Calculated properties

[rev-vdW-DF2] WF6 adsorbed on bare Ru(0001), coverage 0.99 per nm², intact: shortest bond from adsorbate W to surface Ru = 2.44 angstrom